Task: estimate the DFT-LDA result for a sheet of VPBr (P63mc) (1 layer) (remark: doubtful).
Answer: work function φ 5.4 eV

Q: What does PBEsol+D3 give for an Ag(Ge) center in rutile germanium dioxide (1/8 substitution) (remark: doubtful)?
A: The total spin magnetic moment of the cell is 0.500 μB and the largest on-site spin moment is 0.184 μB.

Q: What does DFT (PBE) give for ZrGeO4 (zirconium germanate) (I-4m2)?
A: The unit-cell parameter a is 3.852 angstrom, the lattice parameter c is 10.31 angstrom, the ρ_calc is 4.946 g/cm3, the mean nearest-neighbor separation is 1.952 angstrom and the separation of the closest pair of atoms is 1.913 angstrom.

Q: What does r2SCAN meta-GGA give for the (010) surface of In2GaAlAs4 (Cm) (4.2 Å film)?
A: The electron affinity (EA) is 3.6 eV.